With DFT (r2SCAN), we obtain for SrMgIn in C2/m a mean atomic volume of 30.9 Å³/atom.
Calculations on AuAsP2O8 in C2/m with DFT (r2SCAN) yield a mean atomic volume of 13.7 Å³/atom.
Calculations on LiMnTiO₄ in C2/c with r²SCAN+U yield a mean atomic volume of 10.6 Å³/atom.
With r²SCAN+rVV10, we obtain for BaYCl5 in C2/c a mean atomic volume of 29.7 Å³/atom.